Simulation summary

- amorphous SiO2 with 4.1 OH per nm², C atom (in a molecule with no bond to the surface; bonded to 3 H and C) of intact adsorbed BuNH2, coverage 0.69 per nm²: r2SCAN ΔSCF on r2SCAN+rVV10 geometries (remark: its lab check passed, but had no case like this; one small patch, and a learned potential made the glass; the surface is metastable, as it has a lower form) C 1s core ionization energy (relative to the vacuum level of the surface with no adsorbate, calibrated using one experimental peak) 289.48 eV